Simulation summary

crystal  space group  functional  result
monoclinic Cl₅PaTl  C2/c, monoclinic  r2SCAN+rVV10  number of electrons in occupied 3p states per Cl atom 5.3; occupied Cl 3p band centre relative to the VBM -4.01 eV
tetragonal CrCu₂Rb₂S₄  P4₂/mcm, tetragonal  r2SCAN shifted to the HSE06 gap  theoretical absorption threshold measured from the band-gap energy 0.52 eV; lowest photon energy with direct absorption coefficient α_dir ≥ 10 μm⁻¹ 1.90 eV; α at 589 nm (direct transitions only) 13 per μm; ideal PCE at 0.5 μm absorber thickness (direct transitions only) 18.1 %
orthorhombic B₃MnMo  Cmcm, orthorhombic  r2SCAN meta-GGA  heat of formation -0.4 eV per atom
monoclinic F₈H₂Na₂Ru  C2/m, monoclinic  r2SCAN shifted to the HSE06 gap  refractive index extrapolated to infinite wavelength 1.51; ion-clamped dielectric constant 2.28; RI at 589 nm 1.53; long-wavelength birefringence 0.010; Δn(589 nm) 0.012; lowest photon energy with direct absorption coefficient α_dir ≥ 1 μm⁻¹ 2.60 eV
hexagonal RuS₆Ta₃  P6₃22, hexagonal  r2SCAN meta-GGA  DOS at EF 0.36 per eV per atom
tetragonal copper(I) tetrabromoaluminate  P4̄2c, tetragonal  r2SCAN+rVV10  effective mass of electrons 0.33 m0
triclinic AsCs₂S₅  P1̄, triclinic  r2SCAN+rVV10  me* (24° from [100]) 0.58 m0; effective mass of electrons at an angle of 12° to [111̄] 1.9 m0; conduction-band effective mass at 28° to the b direction 6.4 m0
rhombohedral Br₆GaNa₂Pu  R3, rhombohedral  r2SCAN+rVV10  electron effective mass mn* (density of states) 16 m0; 300 K effective density of conduction-band states NC 1.7e+21 cm⁻³; spacing of the two lowest conduction bands in the spin channel of the CBM 0.00 eV; energy separation to the opposite-spin conduction band minimum 1.66 eV; effective hole mass for density of states calculations 23 m0; Nv at room temperature 2.8e+21 cm⁻³
ScMnFeC2  I-4m2  r2SCAN meta-GGA  electric field gradient Vzz at Sc -2.34 ×10²¹ V/m²; η of the EFG at Sc 0.00; absolute value of eQV_zz/h at the scandium nucleus 12.4 MHz; highest NQR transition frequency for Sc 2.66 MHz; electric field gradient Vzz at Mn 2.57 ×10²¹ V/m²; η of the EFG at Mn 0.00
orthorhombic AsNbTi  Pmmn, orthorhombic  r2SCAN meta-GGA  Im ε_inter at ħω = 0.5 eV 97; Im ε_inter at ħω = 0.75 eV 58; Im ε_inter at ħω = 1 eV 37; Im ε_inter at ħω = 1.25 eV 28; Im ε_inter at ħω = 1.5 eV 28; Im ε_inter at ħω = 2 eV 25
monoclinic BaSe₆Sn₂Zn  C2/c, monoclinic  r2SCAN+rVV10  volume 30 Å³ per atom
ScZrPt2Zn2  P-3m1  r2SCAN meta-GGA  heat of formation -0.9 eV per atom